| crystal | system | functional | effective coordination of C atoms | mean C bond length [Å] |
|---|---|---|---|---|
| B3 (zinc blende) AlN substitutionally doped with 8.33 cation% Ti and 8.33 anion% C | stress-free, Al$_{44}$Ti$_4$C$_4$N$_{44}$ SQS supercell, one configuration | r2SCAN+rVV10 | 4.0 | 1.948 |
| monoclinic (P21/c) Hf0.5Zr0.5O2 with C on 1.56% of the anion sites and compensating vacancies on 1.56% of the O sites | stress-free, one quasi-random Hf16Zr16CO62 cell | r2SCAN+rVV10 | 3.9 | 2.147 |